Simulation summary

Crystal & Symmetry & Theory & Remark & Average nearest-neighbor distance at the 6-coordinate In site [angstrom] \\
\hline
InScSi2O7 & C2 & DFT (PBE) & doubtful & 2.209 \\
In2GeSiO7 & Cm & DFT (PBEsol) & - & 2.176 \\
InKP2S7 & C2 & DFT (PBE) & - & 2.668 \\
In6S2Se3Te4 & Cm & PBE+D3(BJ) & - & 2.997 \\